Simulation summary

formula & space group & method & result \\
\hline
Ca4Ge5Si2 & #10 & r2SCAN meta-GGA & reflectance (450 nm) 50 %; reflectance (550 nm) 47 %; reflectance (633 nm) 45 %; reflectance (650 nm) 45 % \\
ScInS2 & R3m & GW (G₀W₀@r2SCAN) & calculated least direct gap 2.62 eV; quasiparticle weight at valence top 0.76; quasiparticle weight at conduction bottom 0.76; calculated band gap with spin-orbit coupling 1.26 eV; calculated least direct gap with spin-orbit coupling 2.61 eV \\
Sc3Ni7Ga2 & #166 & r2SCAN meta-GGA & interband ε2 (0.5 eV) 87; interband ε2 (0.75 eV) 62; interband ε2 (1 eV) 44; interband ε2 (1.25 eV) 35; interband ε2 (1.5 eV) 34; interband ε2 (2 eV) 16 \\
Sc3Ag2Zn4 & C2/m & r2SCAN meta-GGA & shear modulus 44.0 GPa; Young's modulus 113 GPa; Poisson ratio 0.28; density 6.35 g/cm³; hydrostatic bulk modulus 83.3 GPa; universal anisotropy index 0.46 \\
ScPt6Al & P4/mmm & r2SCAN meta-GGA & shear modulus 92.1 GPa; Young's modulus 244 GPa; Poisson ratio 0.33; density 16.9 g/cm³; hydrostatic bulk modulus 232 GPa; universal anisotropy index 0.33 \\
In2CrSbO8 & #65 & r2SCAN+U & electron density of states mass 4.7 m_e; effective density of conduction states at 300 K 2.5e+20 per cm³; distance to the next conduction band of its spin 0.34 eV; hole mass 2.2 m_e; hole density of states mass 2.0 m_e; effective density of valence states at 300 K 7.2e+19 per cm³ \\
Rb3NaF4 & #139 & r2SCAN meta-GGA & electron mass (in the ab plane) 0.51 m_e; electron mass (along c) 0.50 m_e \\
Sr3Zn9Al2 & #71 & r2SCAN meta-GGA & shear modulus 18.0 GPa; Young's modulus 47.2 GPa; Poisson ratio 0.31; density 5.33 g/cm³; hydrostatic bulk modulus 28.3 GPa; universal anisotropy index 21 \\